Simulation summary

At the DFT-PBEsol level, dicobalt germanide (space group Pnma) shows a magnetic moment of 0.29 μ_B/atom.

According to PET-OMat-S (machine-learned potential), ordered GaSb₀.₈As₀.₂ (space group R3m) has an elastic constant C44 of 26.06 GPa, a VRH Poisson's ratio of 0.237, an empirical Vickers hardness estimate of 4.461 GPa, a polycrystalline longitudinal sound velocity of 4.039 km s⁻¹, an isotropic aggregate VS of 2.371 km s⁻¹ and a Debye temperature (elastic) of 255.4 K.

At the MACE-MPA-0 (machine-learned potential) level, Sr₃Ir₂O₇ (space group I4/mmm) shows a mean atomic volume of 13.7 Å^3/atom.

At the GFN1-xTB (tight binding) level, SiGe (space group Cm) (+3% shear strain between [010] and [001]) shows a strain-induced change in total energy of 2.313 meV/atom and a shear stress component of 1.066 GPa.